DFT-LDA gives an atomically thin sheet of B2CTe [P3m1] (layer count 2) (remark: doubtful) a work function of 3.34 eV.
PBE0@PBE predicts that C at the N position (C_N) in Al2InN4Y [P-42m] (6.25% C-doped) has a calculated width of the largest electronic gap close to EF of 2.902 eV, a calculated energy of the lowest unoccupied state relative to the highest occupied state of 2.902 eV, a M_tot per cell of 1 μB and a max. atomic spin moment ms of 0.231 μB.
DFT (PBEsol) predicts that Zn2SiGeN4 [Pc] has an enthalpy of formation of -0.62 eV per atom.
r2SCAN meta-GGA gives the (100) surface of HfO2 [P42/nmc] (9.0 Å film) a calculated VBM–CBM gap of 3.61 eV. When HfO2 (phase not stated) is measured, the band gap is 6.0 eV (gate oxide).
DFT-LDA predicts that an atomically thin sheet of WSe2 (tungsten diselenide) has an EA of 3.69 eV.
DFT (PBEsol) predicts that ScNbO4 (scandium niobate) [Cmmm] has a frequency of the highest optical mode at Γ in the computed cell of 795.7 1/cm.
DFT (PBEsol) gives the (100) surface of cassiterite (tin dioxide) (4.8 Å slab) a surface energy of 1.28 J/m2.
PBEsol+D3(BJ) predicts that the (110) surface of tetragonal germanium disulfide [I-42d] (11.8 Å slab) has an IP of 6.63 eV.